Q: What does r²SCAN give for an O atom (bonded to 2 In, 1 Ga and 1 Zn; 3.11 Å from the defect) at interstitial H (charge -1; as H on metal; nearest metals Zn at 1.8 Å, In at 1.9 Å, Zn at 2.5 Å, In at 3.4 Å and Zn at 3.5 Å) in amorphous InGaZnO₄ cooled from the melt at 3 K/ps (remark: not checked against measurements; a learned potential made the glass; usually not the lowest form at this charge; includes a lasting rearrangement of the glass; without the cell's charged background, about 0.2 eV higher per unit of positive charge; with the core hole its sign may differ)?
A: The initial-state O 1s binding-energy shift (relative to its element's mean in the defect-free film) is 0.94 eV and the initial-state O 1s binding-energy shift (relative to the same atom without the defect) is 0.31 eV.

Task: estimate the r2SCAN+rVV10 result for the reaction O-Hf(C5H5)(NMe2)2* + O3 → O-Hf(NMe2)2(C5H5O3)* (oxidant's insertion; following O-H* + HfCp(NMe2)3 → O-Hf(C5H5)(NMe2)2* + HNMe2; the grafted Hf is bonded to one O of the surface) on α-cristobalite SiO₂(101) terminated by 4.9 non-geminal single silanol groups per nm² (A = 1.63 nm² per surface cell).
Answer: Bader charge of the reacting Hf atom at the transition state 2.39 e

Task: estimate the optB88-vdW//rev-vdW-DF2 result for the reaction Ti(HI)N* → TiN* + HI* on N/Ti-terminated TiN(100) (remark: this method puts whole depositions too far uphill).
Answer: reaction energy (each species adsorbed separately) 0.41 eV

Task: estimate the r2SCAN+rVV10 result for the band of the Si-Si stretch of SiH3 bonded to Si (mixed with the motion of the slab's own bonds; one mode per cell) at the reacting site before the step SiH3* → SiH* + H2(g) (at two bonded surface atoms (Si-SiH3 and Si-H)) on otherwise H-terminated Si(110) (in-plane cell area of 1.3 nm²) (remark: less sure, as it couples to atoms that were held).
Answer: harmonic wavenumber 451 cm-1 and harmonic wavenumber with D in place of H 445 cm-1

Task: estimate the PBEsol ΔSCF on r2SCAN+rVV10 geometries result for a surface Si atom (bonded to H and 2 C, and to O of the adsorbate; 0.3 Å above the adsorbate-free surface's top heavy atom) beside adsorbed atomic O on 4H-SiC(0001):H (one H on every first-layer Si) (at a coverage of 1.02/nm²) (remark: at best metastable, as a reacted form is lower; a bond of the surface opens).
Answer: core-level Si 2p3/2 binding energy (from the vacuum level of the adsorbate-free surface, calibrated to one measured line) 105.64 eV and core-level Si 2p3/2 binding-energy shift (relative to the substrate's own line) 0.06 eV

Task: estimate the ωB97M-V without VV10//ωB97X-D3(BJ) result for gaseous AlH3(AsH3) (name: (arsine)trihydridoaluminium) (remark: not checked against measurements).
Answer: mean static electronic polarizability 10.2 Å³

Task: estimate the optB88-vdW//r2SCAN+rVV10 result for the reaction O-H* + MoCp2H2 → O-MoH2(C5H5)* + CpH (MoCp2H2 = bis(cyclopentadienyl)dihydridomolybdenum) on OH-terminated a-MoO₃ (4.1 OH/nm²) as a model for molybdenum native oxide (A = 1.46 nm² per cell) (remark: not checked against measurements; one patch of a glass that a learned potential made).
Answer: reaction energy (from the separated reactants to the separated products) -0.55 eV and reaction energy (from the separated reactants to the separated products, with the surface annealed) -0.50 eV

Q: What does ωB97M-V/SMD//B3LYP-D4 give for the aqueous cleavage of the Si-N bond of SiF3-N(SiH3)2 (a cluster model of silicon nitride) by HO2⁻ (keeping its O-O bond) (associative pathway, 3 additional explicit waters, etchant concentration 1 mol/L) (remark: this method missed its lab check; ωB97M-V's Si-N barriers are far below those from measured etch rates)?
A: The Gibbs energy barrier at 25 °C (largest rise from the reactants or any minimum reached first, even off the path) is 78.9 kJ/mol and the log10 of the Eyring rate per bond in s⁻¹ (25 °C, 1 mol/L of etchant) is -1.0.